Calculated properties

Si(100)-p(2×2) buckled-dimer surface, adsorbate-free, reaction GaEt3 → GaEt2* + Et* (dissociative adsorption), slab area 1.18 nm² per cell; rev-vdW-DF2//r2SCAN+rVV10 (remark: not checked against measurements); adsorption energy before reaction (negative if bound): -1.29 eV; reaction energy (from the separated reactants to the product): -2.94 eV; reaction energy (from the separated reactants to the product, at the best site found): -3.12 eV
alpha-Al2O3 (space group R-3c), Ga on Al's site next to interstitial O, charge +1, spin 1/2, about C1 symmetry, nucleus: Al with 6 O at 1.76 to 1.96 Å, 1.77 Å from the atom with the most spin; HSE06; quadrupole coupling eQVzz/h of ²⁷Al: -11.1 MHz; field-gradient asymmetry η: 0.26; net spin on the atom (in its Voronoi cell): -0.004 electrons; net s spin on the atom (in its PAW sphere): -0.002 electrons; net p spin on the atom (in its PAW sphere): -0.003 electrons
the first transition state in the aqueous cleavage of the Hf-O bond of Hf(OSiH3)2(OH)-OSiH3 (a cluster model of a silicate of Hf) by H3PO4, 3 further explicit waters, etchant at 1 mol/L, a path on which the metal first binds the new group; at this point: Hf-O forms; B3LYP-D4/C-PCM; Hf-O distance (bond to the leaving group): 1.989 Å; magnitude of the imaginary frequency: 90 cm-1; Hf-O distance (forming bond): 2.906 Å; angle between the forming bond and the bond to the leaving group: 158 degrees
tetragonal TiSrO3 (space group I4/mcm, #140), Au dopant on a Ti site, charge -2, spin 1/2, about C1 symmetry, nucleus: Ti with 6 O at 1.81 to 2.03 Å, 3.92 Å from the atom with the most spin; DD-PBE0 on HSE06 geometries (remark: this charge is never the stable one; some of the distortion may be the host's own); net spin on the atom (in its Voronoi cell): 0.026 electrons
amorphous InGaZnO4 (a-InGaZnO4), O atom (of a hydroxyl; neighbours In at 2.05 Å (which has 6 O), In at 2.12 Å (6 O); H at 0.978 Å; 0.98 Å from the defect) at interstitial H (charge +1; as a hydroxyl; nearest metals Ga at 2.3 Å, In at 2.5 Å, Zn at 2.5 Å, In at 2.8 Å and In at 3.4 Å); LAK on r2SCAN geometries (remark: such values missed their lab check; a learned potential made the glass; includes a lasting rearrangement of the glass; the sign means little, as η is near 1); quadrupole coupling C_Q of ¹⁷O: -6.66 MHz; field-gradient asymmetry η: 1
monoclinic HfO2, Li in an interstitial position next to a Ti dopant on a Hf site, most stable geometry for each charge state; r2SCAN (remark: the supercell may bias an open shell's anisotropy; not checked against measurements); lowest principal value of the elastic dipole (positive if it expands the crystal) (charge -1, Fermi level at the valence band top): -1.6 eV; middle principal value of the elastic dipole (positive if it expands the crystal) (charge -1, Fermi level at the valence band top): 0.6 eV; highest principal value of the elastic dipole (positive if it expands the crystal) (charge -1, Fermi level at the valence band top): 10.3 eV
AbbA CbbC-stacked GaSe-type In2SeTe bilayer, upper layer Te-In-In-Se and lower layer Se-In-In-Te from the bottom, stacking notation starts at the bottom, capitals mark anions; r2SCAN+rVV10 (remark: not checked against measurements); valence band maximum relative to the vacuum above (at 0.19 of the way from Γ to K): -5.761 eV; share of the valence band maximum on layer 1 from the bottom: 50 %; share of the valence band maximum on layer 2 from the bottom: 50 %; conduction band minimum relative to the vacuum above (at Γ): -4.472 eV; share of the conduction band minimum on layer 1 from the bottom: 50 %; share of the conduction band minimum on layer 2 from the bottom: 50 %
Si (Fd-3m) with Mn on 0.781% of the Si sites (3.9×10²⁰ cm⁻³), periodic array of neutral dopants, at the undoped r2SCAN lattice, no spin-orbit coupling; r2SCAN (remark: not checked against measurements; the valence band edge is ill-defined); calculated mean energy of the lowest majority-spin Mn d level in the gap (above the valence band edge): 0.30 eV; calculated bottom of the lowest majority-spin Mn d level in the gap (above the valence band edge): 0.16 eV; calculated top of the lowest majority-spin Mn d level in the gap (above the valence band edge): 0.67 eV; filling of the lowest majority-spin Mn d level in the gap: 54 %; share on Mn of the lowest majority-spin Mn d level in the gap: 30 %